Crystal	Symmetry	System	Functional	Remark	Result
(001)-oriented BiSnSe₂F surface	P4/nmm, tetragonal	-	r2SCAN+rVV10	-	surface energy per unit area 0.30 J/m²
(001)-oriented TiTe₃ surface	P2₁/m, monoclinic	-	r2SCAN+D4	-	work function φ 4.79 eV
Mn3Al10	P63/mmc	neutral Mn vacancy, Mn-rich	DFT (r2SCAN)	-	energy of formation 1.43 eV
CuNbO3F	P-1	(010) surface	r2SCAN+rVV10	-	semi-local DFT electron affinity (EA) 5.62 eV; semi-local DFT ionization potential (IP) 7.35 eV
FeCo₈	I4/mmm, tetragonal	-	r2SCAN+rVV10	-	formation energy per atom -0.01 eV atom⁻¹
Zn2AlO2N	Pca21	-	the study of doping limits (r2SCAN, against HSE06's band edges)	-	EF − EV at the p-type doping limit 2.00 eV; EC − EF at the n-type doping limit 0.29 eV
Sc₁₅In₁₆ZrS₄₈	P1, triclinic	-	r2SCAN+rVV10	-	V/N 23.3 Å³/atom
LiNb2O5	Cmcm	(110) surface	DFT (r2SCAN)	-	work function φ 3.05 eV
Sc2TlP	P63/mmc	-	r2SCAN+rVV10	-	calculated density 6.19 g/cm^3; energy relative to competing phases 3 meV/atom; cohesive energy per atom 4.62 eV atom⁻¹; electronic density of states at the Fermi level N(EF) 0.61 per eV per atom
Ta₂Cr₂C₃	C2/m, monoclinic	-	DFT-PBEsol	-	calculated band-gap energy 0.00 eV
Ba₃Lu₂O₆	I4/mmm, tetragonal	-	an optimally tuned hybrid (PBE-based)	-	tuned fraction of short-range exact exchange 25.5 %; position variance ⟨r²⟩ − ⟨r⟩² of the tuning Wannier function 1.50 Å²
In2SnTe	I-42d	-	DFT (r2SCAN)	-	formation energy per atom -0.24 eV atom⁻¹
Hf3TiO8	P-1	-	DFT (r2SCAN)	without LO-TO splitting	ω_max(Γ) 784 cm^-1
Ba₃SiO₅	I4/mcm, tetragonal	-	DFT (r2SCAN)	-	net magnetization 0.00 μ_B/atom
ZrPd2Si2	I4/mmm	(116) surface	DFT (r2SCAN)	-	surface energy per unit area 1.57 J/m²
(130)-oriented V₃Si₂O₈ surface	Cmce, orthorhombic	-	r2SCAN+rVV10	may be polar	surface energy per unit area 1.93 J/m²
SrZn₂O₃	Immm, orthorhombic	nitrogen interstitial	the study of a defect (r2SCAN, against HSE06's band edges)	-	ΔHf of the defect at EF = E_VBM + Eg/2 in its most favorable growth limit 4.61 eV; interstitial formation energy at mid-gap (elemental reference) 3.58 eV
Ga₂Si₂O₇	C2/c, monoclinic	-	r2SCAN+rVV10	-	energy separation to the next conduction band at the CBM 2.20 eV; smallest energy separation to the next band among states near the valence band maximum 0.00 eV; minimum eigenvalue of the hole effective-mass tensor 3.86 mₑ; maximum eigenvalue of the hole effective-mass tensor 11.78 mₑ; magnitude of the exchange splitting of the valence band edge 0.00 eV; energy separation between the highest and second-highest valence bands at the VBM k-point 0.18 eV
(231)-oriented MnIr₄ surface	I4/m, tetragonal	-	DFT (r2SCAN)	-	surface energy per unit area 2.62 J/m²
Y₂(CN₂)NBr	Cmmm, orthorhombic	-	hybrid DFT (HSE06)	-	calculated band-gap energy 2.89 eV
(101̄1)-oriented Zr₅Sb₃P surface	P6₃/mcm, hexagonal	-	DFT (r2SCAN)	-	surface energy per unit area 1.17 J/m²
cubic ZrOS	-	-	hybrid DFT (HSE06)	-	calculated smallest direct gap 4.24 eV; calculated band gap with SOC 3.49 eV
SmCr₄Al₈	I4/mmm, tetragonal	-	r2SCAN+rVV10	4f moments left out	net magnetization 0.00 μ_B/atom
Pd₆PbBi	P4/mmm, tetragonal	-	DFT (r2SCAN)	-	calculated density 12.84 g/cm^3; energy relative to competing phases 9 meV/atom; cohesive energy per atom 3.98 eV atom⁻¹; electronic density of states at the Fermi level N(EF) 0.38 per eV per atom